compound  symmetry  method  minimum waveguide pitch (two guides, λ = 633 nm) [nm]
NbAgO3  R3c, No. 161  MPB, on r2SCAN with the gap of HSE06  746